PBEsol on HSE06 geometries run on monoclinic zirconia, (Nb_Zr + Y_Zr) complex, charge -1, spin 1/2, about C1 symmetry, nucleus: Nb with 7 O at 2.01 to 2.28 Å, part of the defect and with the most spin (remark: transition-metal guests' couplings missed their lab check; much of the isotropic part may be the PAW potential's error; the PAW potential put a test molecule's isotropic part far off; the orbital term is left out, and may be large) finished: ⁹³Nb isotropic hyperfine coupling constant = -130 MHz